Calculated properties

* Ni₇Fe₃Mn₂ [No. 22]: DFT-r2SCAN heat of formation -0.09 eV/atom
* TiWTa₄C₆ [No. 156], Hf_Ta center (site 2 of 4), substitution level 1/16: DFT-HSE06 density of states within about 0.4 eV of the Fermi energy 0.248 states/eV per atom
* Al₂AgPtTi₂ [No. 187]: HSE03 calculated band gap E_g 0.00 eV
* α-MoO₃, Ag_Mo center, 12.5% Ag-doped: PBEsol+SOC (remark: doubtful: the moment doesn't fit the electron count, so bands are partly filled on this k-mesh) total magnetic moment per cell 2.14 μ_B, largest on-site spin moment 0.847 μ_B, max. abs. orbital moment on a single atom 0.014 μ_B
* ordered In₀.₆₂₅Ga₀.₃₇₅As [No. 146], Si_Ga center, substitution level 1/6: SevenNet-l3i5 (machine-learned potential) ΔE_sub 0.45 eV
* Hf2WIrO8 [Cmm2], (100) surface, 10.2 Å film: r2SCAN-L (remark: doubtful: it includes the strain energy of another functional's geometry) surface energy 1.83 J/m2
* InBa₂Te₄ [No. 11], La_Ba center (11-fold site), substitution level 1/8: DFT-HSE06 (remark: doubtful) ΔE_sub 0.28 eV
* AlRu₆Nb₂Ti₃ [No. 25]: vdW-DF2 (remark: doubtful: the average over energy may be far from the value at the Fermi level itself, and can even change the other way) density of states within about 0.4 eV of the Fermi energy 0.570 states/eV per atom